Ge$_{2}$Sn$_{3}$ZnO$_{6}$ (space group P4mm)
functional: TASK
theoretical min. direct gap: 1.754 eV

Pb$_{4}$S$_{2}$SeTe (space group P3m1)
functional: r2SCAN
theoretical min. direct gap: 1.615 eV

Ag$_{2}$HgSiSe$_{2}$Te$_{2}$ (space group Pm), -1.2% uniaxial strain along [001]
functional: HSE06
theoretical min. direct gap: 0.582 eV

Mg2Ge2SbPAs2 (space group P1), on the lattice of Mg2Sn2SbPAs2
functional: r2SCANh
theoretical min. direct gap: 0.948 eV